First-principles data

r2SCAN+rVV10 run on amorphous HfO2 with 6.7 OH per nm², trichloro(cyclopentadienyl)hafnium adsorbed on a full inhibitor layer of butanethiol (bound by BuSH + OH* → C4H9S* + H2O; 3.3 per nm²), less one molecule per cell,, 1.19 nm² cell (remark: not checked against measurements; one patch of a glass that a learned potential made) finished: energy of molecular adsorption, with negative values meaning bound = -1.49 eV
rev-vdW-DF2//r2SCAN+rVV10 run on bare (100) face of TiN, tricarbonyl(trimethylenemethane)ruthenium adsorbed on a full inhibitor layer of phenylphosphonic acid (bound by PhPO3H2 → PC6H6O3* + ½ H2; 4.5 per nm²), less one molecule per cell,, 1.78 nm² cell (remark: not checked against measurements) finished: energy of molecular adsorption, with negative values meaning bound = -0.48 eV